We ran PBEsol (partly with r²SCAN force constants) + T-matrix and Boltzmann transport on Re on Ge's site in zinc-blende GeSi [F-43m] (ordered model, charge -1, no free-carrier scattering, 1e20 defects/cm³) (remark: the same calculation in r2SCAN missed its lab check on dopants that give free carriers; the real, disordered material conducts heat much less well) and found that its average defect scattering rate of 0.5 THz phonons from the force-constant difference alone is 0.012 ns⁻¹, its average defect scattering rate of 1 THz phonons from the force-constant difference alone is 0.19 ns⁻¹, its average defect scattering rate of 1.5 THz phonons from the force-constant difference alone is 1.1 ns⁻¹, its average defect scattering rate of 2 THz phonons from the force-constant difference alone is 9.2 ns⁻¹, its average defect scattering rate of 3 THz phonons from the force-constant difference alone is 46 ns⁻¹ and its average defect scattering rate of 4 THz phonons from the force-constant difference alone is 30 ns⁻¹.

We ran LDA on P42/nmc tetragonal HfO₂, Y on 6.25% of cation sites, compensating O vacancies on 1.56% of O sites (epitaxial constraint: polar phase (111), biaxial strain +2%, orientation of lowest energy for this phase, 1 SQS, Hf₃₀Y₂O₆₃) (remark: not checked against measurements; the tetragonal cell is distorted, and is tetragonal only on average) and found that its min(apc, bpc, cpc) is 5.047 angstrom, its middle pseudocubic lattice parameter is 5.063 angstrom and its longest pseudocubic lattice parameter is 5.142 angstrom.

When aqueous-phase, H₂PO₄⁻-mediated Si–N hydrolysis of the SiN_x cluster model Si(OH)₃-N(SiH₃)₂ (associative pathway, 3 additional explicit waters, etchant concentration 1 mol/L) is calculated with PBE0-D3(BJ)/SMD//B3LYP-D4 (remark: this method missed its lab check; in ωB97M-V/SMD it lies below a neighboring minimum, so is no barrier from that side), the ΔG‡ of the second TS (Si–N scission with H transfer, 25 °C) measured from the separated reactants is 61.2 kJ/mol.

When tetrakis(dimethylamido)hafnium adsorbed on a full inhibitor layer of butyl(dimethylamino)dimethylsilane (bound by SiMe2(nBu)(NMe2) + H* → SiC6H15* + C2H7N; 2.1 per nm²) on amorphous SiO₂ with 4.1 OH/nm² (10 Pa gas pressure, 1.45 nm² cell) is calculated with transition-state theory on optB88-vdW//r²SCAN+rVV10 (remark: not checked against measurements; one patch of a glass that a learned potential made; the slab has a lower form; with estimated vibrations), the base-10 logarithm of the equilibrium fractional coverage of the intact adsorbate at 250 °C, without reactions is -4.8.

When missing O atom near the interface of amorphous HfO₂ with amorphous InGaZnO₄ (2.0 Å into the amorphous InGaZnO4 from interface 2, total charge +2, reaction: H in the O vacancy + H on a nearby anion → the vacancy + H2) is calculated with HSE06 (remark: one path at one site in one model; an end point may not be fully relaxed; may include a change elsewhere in the stack; a higher saddle may be missing; the path dips below its start; not checked against measurements), the activation barrier in the forward direction is 1.22 eV.

When a complex of Ge substituting for Al and interstitial O in sapphire (Al₂O₃) (q = -3) is calculated with r2SCAN, the net atomic charge from Bader analysis for one O atom 3.8 Å from the center of the defect is -1.68 e, the net atomic charge from Bader analysis for one O atom 3.9 Å from the center of the defect is -1.64 e and the average partial charge from Bader analysis of 2 oxygen atoms 4.6 Å away from the defect center is -1.65 e.

When a 4-atom W cluster on monolayer MoSe2 (unreacted with the surface) is calculated with PBEsol (remark: the same calculation in r2SCAN+rVV10 missed its lab check; rests on an intact structure that is metastable against reacting with the surface), the energy of the heaped or upright form less the flat-lying form is -1.36 eV.

We ran a mean-field microkinetic model on r²SCAN+rVV10//rev-vdW-DF2 (worse than guessing on published processes) on thermal ALD of Mo on Mo(110) using MoOF₄ and CH₃CH(CH₃)OH (doses: 10 Pa for 2 s then 100 Pa for 10 s, with 5 s purges) (remark: this model missed its lab check; saturation is unsure, as dense layers rebuild the surface; no growth of Mo, with solid MoF3 favoured; that may be false, as this functional puts deposition too far uphill) and found that its net Mo gain per ALD cycle at a substrate temperature of 200 °C is 0.00 atoms/nm², its net Mo gain per ALD cycle at a substrate temperature of 300 °C is 0.00 atoms/nm² and its net Mo gain per ALD cycle at a substrate temperature of 400 °C is 0.00 atoms/nm².

When the aqueous-phase reaction [Ni(H₂O)₆]²⁺ + C₄H₁₃N₃ → [Ni(C₄H₁₃N₃)(H₂O)₃]²⁺ + 3 H₂O (ligand, in any protonation state: diethylenetriamine) is calculated with ωB97M-V/SMD//B3LYP-D4 with no outer waters (remark: this method missed its lab check; the method's mean absolute error on like measurements is 8.1 log units), the log10 of the stability constant at 25 °C is 21.0 and the standard Gibbs free energy change for the reaction at 25 °C is -119.9 kJ/mol.

When splitting of CH₂NC* into co-products CH₂* and CN* on the (110) face of tungsten is calculated with harmonic transition-state theory on optB88-vdW//rev-vdW-DF2 (remark: the same calculation in rev-vdW-DF2 missed its lab check on barriers), the decadic logarithm of the forward rate coefficient in s⁻¹ at 200 °C is 8.0, the decadic logarithm of the forward rate coefficient in s⁻¹ at 300 °C is 8.9, the decadic logarithm of the forward rate coefficient in s⁻¹ at 400 °C is 9.6 and the log10 of the backward rate constant in site⁻¹ s⁻¹ at 300 °C and unit coverages is -4.3.

We ran ωB97M-V/C-PCM//B3LYP-D4 on the aqueous cleavage of the Si-O bond of Si(OH)3-OAl(OH)3⁻ (a cluster model of a silicate of Al) by OH⁻ (associative pathway, 3 additional explicit waters, etchant concentration 1 mol/L) (remark: this method missed its lab check; in ωB97M-V/SMD it lies below a neighboring minimum, so is no barrier from that side; continuum solvation is poor at so high a charge; includes the metal's uptake of water; the metal may hold too few waters; forms with a further bridge, which can be much lower, were left out) and found that its Gibbs free energy change from the isolated reactants to the second transition state (hydrogen transfer) at 25 °C is 69.5 kJ/mol and its ΔG‡ for Si-O bond cleavage via TS3 measured from the separated reactants at 25 °C is 72.6 kJ/mol.

When Si substituting for Ge in rutile GeO₂ (q = 0) is calculated with r2SCAN, the average partial charge from Bader analysis of 6 oxygen atoms 1.8 Å away from the defect center is -1.40 e, the average partial charge from Bader analysis of 2 germanium atoms 2.8 Å away from the defect center is 2.58 e, the average partial charge from Bader analysis of 4 oxygen atoms 3.4 Å away from the defect center is -1.29 e, the average partial charge from Bader analysis of 3 germanium atoms 3.4 Å away from the defect center is 2.58 e and the average partial charge from Bader analysis of 2 oxygen atoms 5.2 Å away from the defect center is -1.29 e.

We ran PBEsol on interstitial Ge in wurtzite GaN [P63mc] (in the lowest form on its migration path) (remark: a rival form or path lies close; not checked against measurements) and found that its P_min (q = +2, EF at VBM), lowest principal value of the elastic dipole tensor Pij (P > 0 for expansion) is 19.5 eV, its middle principal elastic dipole moment at charge +2, Fermi level at VBM (sign convention: positive expands the crystal) is 24.3 eV and its P_max(q = +2, EF = E_VBM), largest eigenvalue of the elastic dipole tensor (positive = expansion) is 31.1 eV.

When the band of the symmetric Si-Cl stretch of Cl bonded to Si (mixed with the skeletal bend at Si bonded to C, two Cl and N; one mode per cell) at the reacting site after the step N-H* + Si(nPr)Cl3 → N-Si(nPr)Cl2* + HCl on β-Si₃N₄(0001) with surface densities of 6.0 nm⁻² for NH₂ and 6.0 nm⁻² for NH (A_cell = 1.5 nm²) is calculated with PBEsol (remark: not checked against measurements; the product may have lower forms; less sure, as it couples to atoms that were held; rough, from few k-points), the total in-plane IR intensity per cell (both components added) is 36 km/mol.

When an interstitial N atom in zincite (ZnO) (overall spin moment 2 μB when the defect charge is +1, 1 μB when it is 0) is calculated with HSE06 (remark: such values missed their lab check), the Franck–Condon relaxation energy in charge state +1 after a vertical transition from charge state 0 is 1.11 eV, the S (q = +1, from the q = 0 geometry) is 29, the energy of the effective phonon mode at charge +1, 1D configuration coordinate for the +1/0 transition is 34 meV, the energy of the effective phonon mode at charge 0, 1D configuration coordinate for the +1/0 transition is 37 meV and the full width at half maximum of the emission band at 0 K for hole capture at charge 0 is 0.48 eV.

When a Ga atom (bonded to 5 O; 2.55 Å from the defect) at an O vacancy (charge +2; the missing O was bonded to 1 Ga and 2 Zn; nearest metals Zn at 2.4 Å, Ga at 2.5 Å, Zn at 2.7 Å, Zn at 3.0 Å and Zn at 3.4 Å) in amorphous indium gallium zinc oxide with an atomic ratio of In:Ga:Zn = 5:1:3 is calculated with r2SCAN (remark: such values missed their lab check; a learned potential made the glass; includes a lasting rearrangement of the glass), the C_Q(⁷¹Ga) is 11.5 MHz and the electric field gradient asymmetry parameter is 0.58.

We ran ωB97M-V//ωB97X-D3(BJ) on the gas-phase dissociative electron attachment e⁻ + GeMe2(iPr) → GeMe(iPr)⁻ + CH3 (remark: not checked against measurements) and found that its 0 K thermochemical threshold energy is 1.46 eV.

When wz-AlN with a cation-site Gd concentration of 33.3% ((0001) film, εxx = εyy = -1%, single SQS cell (Al₃₂Gd₁₆N₄₈), single ferroelectric domain) is calculated with PBEsol (remark: the same calculation in r2SCAN+rVV10 missed its lab check), the d33,f (clamped film, out-of-plane) is 7.20 pm/V.

We ran r²SCAN ΔSCF on a vacancy of B next to a vacancy of N in h-BN [P63/mmc] (at the measured lattice, charge 0, atom: B with 3 N at 1.45 to 1.54 Å, 2.1 Å from the defect) (remark: such values missed their lab check, which had only other elements) and found that its change in boron 1s binding energy from its perfect-crystal value is 0.85 eV, its initial-state term of ΔEB(B 1s) (defective minus perfect crystal) is 1.16 eV and its core-hole screening component of the boron 1s XPS chemical shift vs. the defect-free crystal is -0.31 eV.

When Sn substituting for Mg in rutile MgF₂ is calculated with HSE06, the shortest Sn–F separation, defect charge -1 is 2.27 angstrom and the off-center distance of the Sn dopant, charge state -1 is 0.05 angstrom.

When a Zn atom (neighbours O at 1.94, 1.94, 2.00 and 2.14 Å; nearest metal Zn at 2.90 Å; 3.81 Å from the defect) at interstitial H (charge +1; as a hydroxyl; nearest metals Zn at 2.3 Å, Zn at 2.4 Å, Zn at 2.4 Å, Zn at 2.6 Å and Zn at 2.6 Å) in amorphous In-Zn oxide (In:Zn = 1:3) is calculated with r2SCAN (remark: not checked against measurements; a learned potential made the glass; without the cell's charged background, about 0.2 eV higher per unit of positive charge; with the core hole its sign may differ), the ΔEB(Zn 1s, initial state) with respect to the pristine-film Zn average is 0.20 eV and the initial-state zinc 1s core-electron binding energy minus that of the same atom without the defect is 0.37 eV.

We ran r²SCAN+rVV10 on single Ni atom on Se-deficient freestanding monolayer 1T-PtSe₂, with a closest pair of Se atoms removed from the top and bottom surfaces (adsorbed state, 46-atom supercell of the sheet) and found that its E_HOMO vs. vacuum level on the side with the atom is -5.51 eV and its lowest unoccupied level relative to vacuum on the atom side is -4.74 eV.

When the O atom (of those within 4 Å) whose 1s level changes most at an O vacancy (charge +2) in amorphous In-Ga-Zn oxide (In:Ga:Zn = 3:1:1) is calculated with r²SCAN with a full core hole (remark: such values missed their lab check; a learned potential made the glass; some sites aren't minima in HSE06; some sites include a lasting rearrangement of the glass), the shift in the O K-edge absorption threshold from that of the same atom with no defect, average of 16 sites is -0.12 eV, the shift in the O K-edge onset energy relative to the same atom in the defect-free structure, lowest value among 16 sites is -0.75 eV, the ΔE_onset (O K-edge XAS, same atom with defect minus without, max over 16 sites) is 0.32 eV, the 1σ width of the distribution of O K-edge absorption onset shifts over 16 sites is 0.32 eV, the shift in the O K-edge absorption threshold from that of the same atom with no defect, average of the 3 sites with bonds to 2 indium and 1 gallium atoms is 0.00 eV and the shift of the onset of the O K-edge absorption (relative to the same atom without the defect, mean over the 3 sites where it's bonded to 3 In) is -0.16 eV.

We ran r²SCAN+rVV10//rev-vdW-DF2 on Ta((CH3)3CN)(CH3NCH2)(N(CH3)2)2 adsorbed on Al-terminated Al3Ta(110) (remark: the same calculation in rev-vdW-DF2 missed its lab check) and found that its E_form using solid Ta and CH₄, NH₃ and H₂ gases as references is 6.12 eV.

We ran PBE0-D3(BJ)//ωB97X-D3(BJ) on the reaction C₂H₅Br(g) + e⁻ → C₂H₅⁺(g) + Br(g) + 2e⁻ (parent molecule: bromoethane) and found that its 0 K thermochemical threshold energy is 11.09 eV.

We ran HSE06 on r²SCAN geometries on a Zn atom (bonded to 4 O; 3.81 Å from the defect) at an O vacancy holding one H (charge +1; as H on metal; the missing O was bonded to 1 In, 2 Ga and 1 Zn; nearest metals Ga at 1.8 Å, Zn at 2.0 Å, Ga at 2.3 Å, In at 2.6 Å and In at 3.3 Å) in amorphous In-Ga-Zn oxide (In:Ga:Zn = 2:1:3) (remark: such values missed their lab check; a learned potential made the glass) and found that its ⁶⁷Zn NQCC (C_Q) is 17.7 MHz.

We ran transition-state theory with Eckart tunneling on CCSD(T)//ωB97X-D3(BJ) on the gas-phase reaction MoO2Br2 + cyclo[OSiH2OSiH2] → MoO2(OSiH2OSiH2Br)Br (second reactant: a molecular model of a siloxane ring of two Si; surface modeled: silica) (remark: not checked against measurements; overstated, as the saddle lies below the reactants; its basis overbinds saddles with such heavy atoms, so the barrier is probably too low) and found that its log10(k∞/cm³ molecule⁻¹ s⁻¹) at 100 °C is -14.4, its log10(k∞/cm³ molecule⁻¹ s⁻¹) at 200 °C is -14.5, its log10(k∞/cm³ molecule⁻¹ s⁻¹) at 300 °C is -14.5 and its log10(k∞/cm³ molecule⁻¹ s⁻¹) at 400 °C is -14.5.

We ran rev-vdW-DF2 on Co(0001) with an adlayer of Si atoms (lateral cell area: 0.85 nm²) (remark: not checked against measurements; at best metastable in rev-vdW-DF2) and found that its adlayer formation energy per adsorbate at 16.5/nm², with gaseous SiH₄ and H₂ as reference states is -0.65 eV.

When H migration by the interstitial mechanism in Ir [Fm-3m] (at the highest saddle for diffusion in three dimensions, H next to 3 Ir) is calculated with r2SCAN (remark: rough, from a coarse k-mesh), the trace of the relaxation volume tensor is 3.9 Å^3.

When gaseous SiCl2(NEt2) (name: dichloro(diethylamido)silicon) is calculated with r²SCAN-D4//ωB97X-D3(BJ) (remark: not checked against measurements), the IP_vert is 7.54 eV, the adiabatic IP is 6.60 eV, the vertical electron affinity is 0.93 eV, the EA_ad is 2.06 eV and the VDE of the anion is 3.01 eV.

When a single O adatom on graphene is calculated with transition-state theory on PBEsol with r²SCAN+rVV10's prefactor (remark: the same calculation in r2SCAN+rVV10 missed its lab check on barriers), the adatom hop rate per path along the easy diffusion direction at 25 °C is 0.052 s⁻¹, the adatom hop rate per path along the easy diffusion direction at 100 °C is 52 s⁻¹, the adatom hop rate per path along the easy diffusion direction at 250 °C is 140000 s⁻¹ and the adatom hop rate per path along the easy diffusion direction at 400 °C is 1.1e+07 s⁻¹.

We ran PBEsol on substitutional O on the N site in the TiN(001)/m-HfO₂(010)/TiN(001) metal–insulator–metal stack (interface 1, first electrode layer from the oxide, 5 titanium neighbours, N = 9.4×10¹³ cm⁻²) (remark: one site in one model) and found that its atoms-in-molecules (AIM) net charge on the oxygen atom is -1.34 e.